Simulation summary

Formula  Space group  expt.  Method  Result
TiTaRuAl  Pmmm  -  PBEsol  D(E) averaged from about 0.2 eV below to about 0.2 eV above EF 0.831 states/eV per atom; mean Fermi velocity ⟨vF⟩ 3.817 10⁵ m/s; Drude ħω_p (rms average over x, y and z) 5.028 eV; bulk resistivity × MFP, directional mean 9.221 10⁻¹⁶ Ω m²
zincblende cadmium monoxide  -  CdO (rocksalt, Fm-3m): smallest direct gap = 2.3 eV (optical band gap)  TPSSh  calculated Eg (direct) 0.489 eV